Computed values

| Formula | System | Functional | Remark | ¹⁷O quadrupolar coupling constant C_Q [MHz] |
|---|---|---|---|---|
| amorphous InGaZnO4 of low density (4.75 g/cm³) | O atom (bonded to 2 Ga and 1 Zn; 3.26 Å from the defect) at interstitial H (charge +1; as a hydroxyl; nearest metals Zn at 2.5 Å, In at 2.6 Å, Ga at 2.6 Å, Zn at 2.6 Å and Zn at 2.8 Å) | LAK on r2SCAN geometries | such values missed their lab check; a learned potential made the glass; includes a lasting rearrangement of the glass | 4.75 |